First-principles data

[r²SCAN on HSE06 geometries] silicon-I, sodium–zinc complex (Na_i–Zn_Si), charge 0, spin 1/2, about Cs symmetry, nucleus: Zn with 4 Si at 2.29 to 2.71 Å and 1 Na at 2.50 Å, part of the defect, 2.71 Å from the atom with the most spin (remark: probably depends on the cell's size; the isotropic part lacks core polarization): isotropic part of the zinc-67 hyperfine coupling = -2.61 MHz, b(⁶⁷Zn) (hyperfine convention A∥ = a + 2b) = 5.93 MHz
[r²SCAN on HSE06 geometries] wurtzite ZnO (P63mc), Li on Zn's site next to a vacancy of O, charge 0, spin 1/2, about Cs symmetry, nucleus: Zn with 3 O at 1.94 to 1.95 Å, with the most spin, mean of 2 alike (remark: this charge is never the stable one; the isotropic part lacks core polarization): isotropic part of the zinc-67 hyperfine coupling = 117 MHz, b(⁶⁷Zn) (hyperfine convention A∥ = a + 2b) = 6.83 MHz
[r²SCAN on HSE06 geometries] alpha-alumina (R-3c, rhombohedral), zinc–carbon complex (ZnAl–CAl), charge +1, spin 1/2, about C1 symmetry, nucleus: Zn with 5 O at 1.93 to 2.14 Å, part of the defect, 1.94 Å from the atom with the most spin (remark: the isotropic part lacks core polarization): isotropic part of the zinc-67 hyperfine coupling = -23.9 MHz, b(⁶⁷Zn) (hyperfine convention A∥ = a + 2b) = 6.13 MHz
[r²SCAN on HSE06 geometries] wurtzite AlN (P63mc), Si on Al's site next to Zn on Al's site, charge +1, spin 1/2, about C1 symmetry, nucleus: Zn with 4 N at 1.95 to 2.22 Å, part of the defect, 2.22 Å from the atom with the most spin (remark: the isotropic part lacks core polarization): isotropic part of the zinc-67 hyperfine coupling = -44.7 MHz, b(⁶⁷Zn) (hyperfine convention A∥ = a + 2b) = 8.97 MHz
[HSE06 hybrid DFT] monoclinic gallium oxide, zinc–aluminum complex (ZnGa–AlGa), charge +1, spin 1, on the Ga site with 4 O at a mean 1.84 Å and the Ga site with 6 O at a mean 2.00 Å, about C1 symmetry, nucleus: Zn with 4 O at 1.85 to 2.02 Å, part of the defect, 2.02 Å from the atom with the most spin (remark: the isotropic part lacks core polarization): isotropic part of the zinc-67 hyperfine coupling = -12.2 MHz, b(⁶⁷Zn) (hyperfine convention A∥ = a + 2b) = 0.63 MHz
[PBEsol on HSE06 geometries] wurtzite gallium nitride (P63mc, hexagonal), zinc–manganese complex (ZnGa–MnGa), charge +1, spin 1, about Cs symmetry, nucleus: Zn with 4 N at 1.99 to 2.18 Å, part of the defect, 3.24 Å from the atom with the most spin (remark: the isotropic part lacks core polarization): isotropic part of the zinc-67 hyperfine coupling = 2.30 MHz, b(⁶⁷Zn) (hyperfine convention A∥ = a + 2b) = 0.51 MHz
[PBEsol on HSE06 geometries] IGZO (P2/m, monoclinic), magnesium–lithium complex (MgZn–LiZn), Ga and Zn ordered in rows, charge 0, spin 1/2, about C1 symmetry, nucleus: Zn with 4 O at 1.97 to 2.03 Å, 2.03 Å from the atom with the most spin (remark: the isotropic part lacks core polarization): isotropic part of the zinc-67 hyperfine coupling = -13.6 MHz, b(⁶⁷Zn) (hyperfine convention A∥ = a + 2b) = -1.66 MHz
[HSE06 hybrid DFT] diamond-cubic Ge (Fd-3m), interstitial Zn, at the measured lattice, charge +1, spin 1/2, about Td symmetry, nucleus: Zn with 10 Ge at 2.56 to 2.88 Å, part of the defect and with the most spin (remark: probably depends on the cell's size; the isotropic part lacks core polarization): isotropic part of the zinc-67 hyperfine coupling = 853 MHz, b(⁶⁷Zn) (hyperfine convention A∥ = a + 2b) = 0.00 MHz